First-principles data

Crystal, Space group, Case, Method, Remark, Result
(101)-oriented alpha-cristobalite SiO2 with 4.9 Q3 Si-OH surface sites per nm², -, "band of the antisymmetric Si-O stretch of O bonded to two Si (one mode per cell) at the reacting site after the step O-SiH3* + H2O → O-SiH2(OH)* + H2 (earlier: SiH3(NiPr2) binds at O-H and loses NiPr2 as HNiPr2), 1.6 nm² cell", rev-vdW-DF2, the product may have lower forms, mean internuclear distance r of the bonds taking part in the stretch 1.626 Å
Au, "Fm-3m, #225", Co_{Au} defect, RPBE + defect scattering theory, the functionals differ widely, "residual resistivity increase per at.% of defects, dilute limit 1.59 μΩ cm per at.%"
vapor-phase elimination of atomic I from SiH2ClI to give SiH2Cl, -, -, B2GP-PLYP-D3(BJ)//ωB97X-D3(BJ), not checked against measurements, bond cleavage energy at 0 K 3.14 eV
cluster of 2 rhodium atoms on the ruthenium (0001) surface with a quarter monolayer of oxygen ordered (2×2) in hcp hollow sites, -, lowest flat-lying form, r2SCAN+rVV10, the slab's magnetism may be an artefact, "shortest intracluster Rh–Rh distance 2.52 Å; d_min(Ru_surf) 2.50 Å; overall charge state of the cluster from Bader charge analysis -0.02 e; cluster net spin magnetic moment from Hirshfeld analysis 0.4 Bohr magnetons; cluster–support adhesion energy, E_adh (gas-phase cluster fixed in the adsorbed geometry as reference, positive for binding) 6.59 eV"
amorphous Al2O3 with 7.2 OH per nm², -, "reaction [C2H5S]* + Mo(CO)6 → [C2H5S]Mo(CO)5* + CO at a full inhibitor layer of ethanethiol (bound by EtSH + OH* → C2H5S* + H2O; 4.5 per nm²), 1.11 nm² cell", HSE06-D3(BJ)//r2SCAN+rVV10, not checked against measurements; one patch of a glass that a learned potential made; the slab has a lower form, "transition-state energy referenced to the reactants at infinite separation 0.69 eV; E_a from the adsorbed state 1.23 eV; reaction energy with the products still adsorbed, referenced to the separated reactants 0.16 eV; ΔE, separated reactants → separated products 0.17 eV"
alpha-Si3N4, P31c, interstitial Pt, r2SCAN meta-GGA, the spin is unsure; a lower state may be missing, N_unpaired (q = +2) 0.0; N_unpaired (q = +1) 1; N_unpaired (q = 0) 0.0; N_unpaired (q = -1) 1; N_unpaired (q = -2) 0.0; N_unpaired (q = -4) 0.0
amorphous In-Ga-Zn oxide (In:Ga:Zn = 1:4:1), -, "Ga atom (with a share of the trapped electrons; neighbours O at 1.86, 1.91 and 1.97 Å; nearest metal Ga at 2.44 Å; 1.61 Å from the defect) at an O vacancy holding one H (charge -1; as H on metal; the missing O was bonded to 3 Ga; nearest metals Ga at 1.5 Å, Ga at 1.6 Å, Ga at 2.1 Å, Ga at 2.7 Å and Ga at 3.4 Å)", LAK ΔSCF on r2SCAN geometries, "not checked against measurements; a learned potential made the glass; metals trap two of the electrons, and in HSE06 such forms are almost never as stable as charge +1; without the cell's charged background, about 0.2 eV higher per unit of positive charge", core-electron binding energy shift ΔCEBE of Ga 2p from the Ga mean in the defect-free film -1.05 eV
wurtzite AlN, P63mc, "O on N's site next to Zn on Al's site, in its lowest form at each charge", HSE06 hybrid DFT, not checked against measurements, "ΔE_f (q = +1, E_F = E_VBM) at a hydrostatic volume change ΔV/V_0 = -1.5% 57 meV; ΔE_f (q = +1, E_F = E_VBM) at a hydrostatic volume change ΔV/V_0 = +1.5% -59 meV; strain-induced shift in formation energy under -2% in-plane biaxial strain on (001), q = +1, E_F = E_VBM 47 meV; strain-induced shift in formation energy under +2% in-plane biaxial strain on (001), q = +1, E_F = E_VBM -55 meV; E_form(ε = -1%) − E_form(ε = 0), uniaxial σ ∥ [100], q = +1, E_F = E_V, lowest-energy orientation 2 meV; E_form(ε = +1%) − E_form(ε = 0), uniaxial σ ∥ [100], q = +1, E_F = E_V, lowest-energy orientation -10 meV"
Si-rich a-SiN:H with 13 at.% H (Si52N56H16 model), -, "reaction Si-Si + H2O → Si-OH + H-Si of one molecule with one Si-Si bond, at one 2.34 Å bond picked as typical, with the attacked Si bonded to 3 N and 1 Si, and the leaving Si to 2 N and 2 Si at angles of 98°, 118° and 121° to the bond, with the molecule beside it, before it reacts", r2SCAN+rVV10, the glass is a bond-switching model, r(Si_attacked···Si_leaving) 2.35 Å; distance between the attacked Si and the O of the molecule 2.83 Å; distance between the O of the molecule and the transferred H 0.97 Å; d(Si_leaving–H_transferred) 2.97 Å
an O vacancy with added N near the interface of amorphous SiO2 on amorphous InGaZnO4, -, 0.7 Å into the amorphous InGaZnO4 from interface 2, r2SCAN meta-GGA, one site in one model; a lower structure may be missing; not checked against measurements, "ΔE_pass relative to N2 molecules, E_F at mid-gap of a-InGaZnO4 (negative = exothermic) 2.62 eV; reaction energy for passivating the defect with NH3 and liberating 3/2 H2, Fermi level at the middle of the amorphous InGaZnO4 band gap (exothermic negative) 3.61 eV"
an isolated pair of neutral Zn and I atoms, -, lowest electronic state found, scalar-relativistic r2SCAN, -, HOMO energy at 0.3 Å -2.69 eV; HOMO energy at 0.35 Å -2.77 eV; HOMO energy at 0.4 Å -1.16 eV; HOMO energy at 0.45 Å -2.14 eV; HOMO energy at 0.5 Å -3.24 eV; HOMO energy at 0.6 Å -2.70 eV
a-In-Ga-O with an In:Ga atomic ratio of 1:1, -, -, HSE06 hybrid DFT, a learned potential made the glass, "VBM projected onto In, as a share of the total 3 %; VBM projected onto Ga, as a share of the total 2 %; VBM projected onto O, as a share of the total 95 %"
"Al2O3-capped RhAl(110) in the CsCl structure, thin cap generated by melt-quench", -, "layer of 50 atoms per nm², mean of 2 samples, 100 Å² surface cell", r2SCAN meta-GGA, not checked against measurements; a learned potential made the layer; a wider cell would probably scatter more, k∥-conserving fraction of electron reflection 0.76; proportion of electrons scattered into another band on reflection 0.16
amorphous In-Ga-Zn oxide (In:Ga:Zn = 2:1:1), -, "Zn atom (bonded to 4 O; 3.96 Å from the defect) at interstitial H (charge +1; as a hydroxyl; nearest metals Zn at 2.3 Å, Ga at 2.4 Å, Zn at 2.9 Å, Zn at 3.0 Å and In at 3.0 Å)", HSE06 on r2SCAN geometries, such values missed their lab check; a learned potential made the glass; the structure isn't a minimum in HSE06, ⁶⁷Zn NMR quadrupolar coupling parameter C_Q 17.6 MHz
amorphous InGaZnO4, -, "O atom (bonded to 1 In and 2 Ga; to 2 Ga and 1 Zn without the defect; 3.87 Å from the defect) at interstitial H (charge -1; as a hydroxyl; nearest metals Zn at 2.2 Å, Ga at 2.4 Å, Ga at 2.6 Å, In at 2.7 Å and Ga at 3.1 Å)", r2SCAN meta-GGA, "not checked against measurements; a learned potential made the glass; the structure isn't a minimum in HSE06; metals trap two of the electrons, and in HSE06 such forms are almost never as stable as charge +1; includes a lasting rearrangement of the glass; without the cell's charged background, about 0.2 eV higher per unit of positive charge; with the core hole its sign may differ", "O 1s binding energy shift without final-state effects, relative to the O average in the defect-free film 0.13 eV; ΔE_B(O 1s, initial state) with respect to the same site in the defect-free cell -0.47 eV"
MoO2F* dissociation to MoO2* + F* on O/Mo(110) with 10.7 O atoms/nm², -, 1.12 nm² cell, r2SCAN+rVV10//rev-vdW-DF2, "the same calculation in rev-vdW-DF2 missed its lab check on clean surfaces' barriers; the layer has a lower arrangement that the search missed; the barrier may be too high, as the path starts above the reactants' lowest state; the surface itself rearranges; the layer rearranges into a higher form than its reference, and a lower one may exist", "change in apparent activation energy relative to the clean surface, both measured from the gas phase 2.93 eV"
gaseous tetrakis(ethylmethylamido)zirconium (Zr(NEtMe)4), -, "C atom (bonded to 3 H and N; one of 4 alike), isolated molecule", PBEsol ΔSCF on r2SCAN+rVV10 geometries, "its lab check passed, but lacked some of these elements", C 1s XPS binding energy on the vacuum scale with single-line experimental calibration 290.69 eV; ΔBE(C 1s) vs. gas-phase CH4 (reference C bonded to 4 H) -0.15 eV
the first intermediate in the aqueous cleavage of the Nb-O bond of NbO(OH)2-ONbO(OH)2 (a cluster model of Nb2O5) by HF2⁻, -, "3 further explicit waters, etchant at 1 mol/L, a path on which the metal first binds the new group; at this point: with the bond whole and a new group other than water on the metal", ωB97M-V/SMD//B3LYP-D4, -, Nb-O Wiberg bond order (bond to the leaving group) 0.89; intrinsic atomic orbital (IAO) charge on the Nb center 1.83 e; IAO atomic charge on the departing O atom -0.82 e; Wiberg bond order of the new Nb–F bond 0.57
N dangling bond (backed by two Si) near the interface of nitrided SiO2 on Si0.75Ge0.25(110) strained to Si, -, "0.3 Å into the amorphous SiO2 from interface 2, total charge +1, reaction: N-H → bare N + H in a nearby bond", HISS + transition-state theory with a kT/h prefactor, "one path at one site in one model; the bonds that change differ from those named; a carrier stays in the bands, so the reacting atoms have another charge; not checked against measurements", base-10 logarithm of the zero-point-corrected forward rate in s⁻¹ at 125 °C -29.1; base-10 logarithm of the zero-point-corrected forward rate in s⁻¹ at 400 °C -11.7
amorphous In-Ga-Zn oxide (In:Ga:Zn = 3:1:1), -, "O atom (bonded to 3 In and 1 Zn; 3.28 Å from the defect) at an O vacancy holding one H (charge +1; as H on metal; the missing O was bonded to 3 In; nearest metals In at 2.0 Å, In at 2.1 Å, In at 2.2 Å, In at 3.2 Å and Ga at 3.6 Å)", r2SCAN meta-GGA, "not checked against measurements; a learned potential made the glass; without the cell's charged background, about 0.2 eV higher per unit of positive charge; with the core hole its sign may differ", "O 1s binding energy shift without final-state effects, relative to the O average in the defect-free film 0.52 eV; ΔE_B(O 1s, initial state) with respect to the same site in the defect-free cell 0.05 eV"
formation of the SiH3⁺/SnH3⁻ ion pair in electron collisions with free SnH3(SiH3) molecules, -, -, r2SCAN-D4//ωB97X-D3(BJ), not checked against measurements, thermochemical reaction threshold ΔE(0 K) 9.14 eV
gaseous SbCl2(NHMe), -, name: dichloro(methylamido)antimony, ωB97M-V//ωB97X-D3(BJ), -, Sb 5p contribution to the orbital occupied by the extra electron at the optimized anion geometry 75 %; N 2p contribution to the orbital occupied by the extra electron at the optimized anion geometry 12 %; Cl 3p contribution to the orbital occupied by the extra electron at the optimized anion geometry 9 %; root-mean-square (RMS) radius of the orbital occupied by the extra electron in the geometry-optimized anion 2.0 Å
neutral loss of Cl from rearranged gaseous MoHCl⁺ yielding the fragment ion MoH⁺, -, -, ωB97M-V//ωB97X-D3(BJ), not checked against measurements, reaction energy for dissociation at 0 K 3.39 eV
amorphous HfO2 with 6.7 OH/nm², -, "reaction O-[C5H13O2Si]* + Hf(NMe2)4 → O-Hf(NMe2)3* + [C5H13O2Si]NMe2* (Hf(NMe2)4 = tetrakis(dimethylamido)hafnium) at a full inhibitor layer of trimethoxy(propyl)silane (bound by Si(nPr)(OMe)3 + H* → SiC5H13O2* + CH4O; 2.5 per nm²), less one molecule per cell,, 1.19 nm² cell", HSE06-D3(BJ)//r2SCAN+rVV10, "not checked against measurements; from a constrained structure, not a true saddle; one patch of a glass that a learned potential made; the true top may be higher", transition-state energy referenced to the reactants at infinite separation 0.52 eV; E_a from the adsorbed state 1.54 eV